{"formula": "alpha-Al2O3", "sg": "R-3c", "case": "interstitial Ni, neutral, 1e20 defects/cm³, averaged over directions", "xc": "r2SCAN + T-matrix and Boltzmann transport", "remark": "this method missed its lab check", "κ_L reduction at 300 K [%]": 36, "added lattice thermal resistivity Δ(1/κ_L) at 300 K [m K/kW]": 14}